Calculated properties

| Compound | Case | Theory | Hydrogen–hydrogen distance for the bond formed by the reaction [Å] | MBO(H–H) for the bond made in the reaction |
|---|---|---|---|---|
| reactant complex of the gas-phase protolysis MoH2Cp2 + HBr → MoHCp2Br + H2 | singlet | ωB97X-D3(BJ) | 1.64 | 0.05 |